Compound	System	Functional	Remark	Result
step in which adsorbed Ir(C2H5)Cl2 and adsorbed H react to give adsorbed IrCl2 and adsorbed C2H6 on Ir(111)	-	harmonic transition-state theory on rev-vdW-DF2	this method missed its lab check on barriers; a bond is so stretched that an adsorbate may be little more than its pieces	common logarithm of the rate constant of the back reaction in s⁻¹ per site, at 300 °C and unit coverages 5.0
elementary step Al(CH3CH(CH2)CH3)3Cl* → Al(CH3CH(CH2)CH3)2Cl* + CH3CH(CH2)CH3* over the Al-terminated (110) surface of Al3Ta	-	harmonic transition-state theory on r2SCAN+rVV10//rev-vdW-DF2	the same calculation in rev-vdW-DF2 missed its lab check on barriers; a pose with a barely broken bond is lower; an earlier saddle may be higher; only an estimate, as no saddle converged; further bonds break past the saddle	common logarithm of the rate constant of the back reaction in s⁻¹ per site, at 300 °C and unit coverages 2.9
conversion of adsorbed H2O and adsorbed chlorine into adsorbed HCl and adsorbed OH on Al/Ni-terminated NiAl(110)	-	harmonic transition-state theory on r2SCAN+rVV10//rev-vdW-DF2	the same calculation in rev-vdW-DF2 missed its lab check on barriers	common logarithm of the rate constant of the back reaction in s⁻¹ per site, at 300 °C and unit coverages 11.3
reaction Rh(acac)3* → Rh(CH3C(O)CC(CH3)O)(acac)2* + H* on Al/Rh-terminated RhAl(110)	acac: acetylacetonate	harmonic transition-state theory on RPBE//rev-vdW-DF2	the surface itself rearranges; close to its periodic image, so may depend on the cell's size	common logarithm of the rate constant of the back reaction in s⁻¹ per site, at 300 °C and unit coverages -1.2
TaI2(a) + H(a) → TaI(a) + HI(a) on TaSi2(10-12) (Si-terminated)	-	harmonic transition-state theory on r2SCAN+rVV10//rev-vdW-DF2	the same calculation in rev-vdW-DF2 missed its lab check on barriers	common logarithm of the rate constant of the back reaction in s⁻¹ per site, at 300 °C and unit coverages 12.0
reaction MoCp(NO)* → Mo(NO)* + (Cp)* on Mo(111)	-	harmonic transition-state theory on r2SCAN+rVV10//rev-vdW-DF2	the same calculation in rev-vdW-DF2 missed its lab check on barriers; a reactant or product has no intact minimum	common logarithm of the rate constant of the back reaction in s⁻¹ per site, at 300 °C and unit coverages 8.8
step MoF5* + Si* → MoF4* + SiF* on Mo3Si(110) with Si termination	-	harmonic transition-state theory on r2SCAN+rVV10//rev-vdW-DF2	the same calculation in rev-vdW-DF2 missed its lab check on barriers; a bond is so stretched that an adsorbate may be little more than its pieces; the path may rise further; only an estimate, as no saddle converged	common logarithm of the rate constant of the back reaction in s⁻¹ per site, at 300 °C and unit coverages -1.9
the reaction Si2H6* + Br* → SiH3SiH2* + HBr* on Si-terminated hexagonal MoSi2(10-11)	-	harmonic transition-state theory on optB88-vdW//rev-vdW-DF2	the same calculation in rev-vdW-DF2 missed its lab check on barriers; a bond is so stretched that an adsorbate may be little more than its pieces	common logarithm of the rate constant of the back reaction in s⁻¹ per site, at 300 °C and unit coverages 4.5
Ni(PF3)4* dissociation into Ni(PF3)3* and PF3* on the Ni/Si-terminated NiSi(111) surface	-	harmonic transition-state theory on RPBE//rev-vdW-DF2	-	common logarithm of the rate constant of the back reaction in s⁻¹ per site, at 300 °C and unit coverages -5.7; log10 of the reaction probability per gas-surface collision at 300 °C -22.4
reaction CuCl* + Al* → AlCl* + Cu* on Cu(111)	-	harmonic transition-state theory on r2SCAN+rVV10//rev-vdW-DF2	the same calculation in rev-vdW-DF2 missed its lab check on barriers; the saddle is only one stage's, and another may be higher; DFT didn't follow the whole path	common logarithm of the rate constant of the back reaction in s⁻¹ per site, at 300 °C and unit coverages 6.2
reaction Al(MeCp)I* → AlI* + (MeCp)* on Al/Sc-terminated Al3Sc(111)	-	harmonic transition-state theory on r2SCAN+rVV10//rev-vdW-DF2	the same calculation in rev-vdW-DF2 missed its lab check on barriers	common logarithm of the rate constant of the back reaction in s⁻¹ per site, at 300 °C and unit coverages 6.5
CoH(PF3)2* dissociation into CoH(PF3)* and PF3* on the Al/Co-terminated CoAl(110) surface	-	harmonic transition-state theory on rev-vdW-DF2	this method missed its lab check on barriers; a ligand is bound by another atom than usual; the program warned about an electronic state; no saddle, as the path falls straight to the products	common logarithm of the rate constant of the back reaction in s⁻¹ per site, at 300 °C and unit coverages 8.5
*SiH3SiH2SiH2 → *SiH2SiH2 + *SiH3 on the Si-terminated (10-12) facet of NbSi2	-	harmonic transition-state theory on r2SCAN+rVV10//rev-vdW-DF2	the same calculation in rev-vdW-DF2 missed its lab check on barriers; an adsorbate has partly split	common logarithm of the rate constant of the back reaction in s⁻¹ per site, at 300 °C and unit coverages 3.0
reaction Al(N(CH3)2)(acac)* → Al(acac)* + N(CH3)2* on Al-terminated θ-CuAl2(001)	acac: acetylacetonate	harmonic transition-state theory on r2SCAN+rVV10//rev-vdW-DF2	the same calculation in rev-vdW-DF2 missed its lab check on barriers; the surface itself rearranges	common logarithm of the rate constant of the back reaction in s⁻¹ per site, at 300 °C and unit coverages 9.6
RuO(CH2CHCHCH2)* dissociation into RuO* and CH2CHCHCH2* on Ru(10-15)	-	harmonic transition-state theory on rev-vdW-DF2	this method missed its lab check on barriers; the path may not begin at the reactant's pose; no saddle, as the path falls straight to the products	common logarithm of the rate constant of the back reaction in s⁻¹ per site, at 300 °C and unit coverages 5.6
the reaction Zn(C2H5)2* → Zn(C2H5)* + C2H5* on Rh(111)	-	harmonic transition-state theory on r2SCAN+rVV10//rev-vdW-DF2	the same calculation in rev-vdW-DF2 missed its lab check on barriers; it probably has a faster way to split; no saddle, as the path falls straight to the products; the slab's lower magnetic state isn't used; a reactant or product has no intact minimum	common logarithm of the rate constant of the back reaction in s⁻¹ per site, at 300 °C and unit coverages 4.8